First-principles data

With RPBE, we obtain for the Si_3≡Si• defect near the interface of SiO2 on Si-strained Si0.75Ge0.25(001) (0.8 Å into the Si0.75Ge0.25 from interface 2, total charge 0, reaction: Si-H + NH3 → Si-NH2 + H2) (remark: one path at one site in one model; not checked against measurements) an energy of the initial state relative to the neutral passivated site alone and NH3 in the gas of 1.36 eV, an energy of the transition state relative to the neutral passivated site alone and NH3 in the gas of 2.29 eV and an energy of the final state relative to the neutral passivated site alone and NH3 in the gas of 1.40 eV.